When SF6 on F-terminated monoclinic HfO2(-111), 18.3 F per nm² (molecular adsorption, coverage 0.76 nm⁻²) is calculated with r2SCAN+rVV10 (remark: the surface is metastable, as it has a lower form), the d_min(F_ads···Hf_surf), nonbonded is 3.07 Å and the largest adsorption-induced change in S-F bond length is 0.024 Å.